{"formula": "wurtzite GaN with Zn on 12.5% of the cation sites and Si on 12.5% of the cation sites", "case": "stress-free, one quasi-random Ga36Zn6Si6N48 cell", "xc": "DFT-LDA", "remark": "not checked against measurements", "electromechanical coupling kt² [%]": 1.5}